DFT results

bare Mo(110), surface Mo atom (bonded to 10 Mo, and to 2 Cl of the adsorbate; 0.2 Å above the adsorbate-free surface's top heavy atom) beside the adsorbed product of the step WCl4* → WCl3* + Cl* (earlier: WCl5 dissociates at its bond to Cl), coverage 0.89 per nm² by RPBE ΔSCF on r2SCAN+rVV10 geometries (remark: its lab check passed, but had no case like this; the product may have lower forms) -> binding energy E_b of the molybdenum 3d5/2 level with respect to the Fermi energy after calibration to one experimental line 227.90 eV, Mo 3d5/2 BE shift from the substrate signal 0.00 eV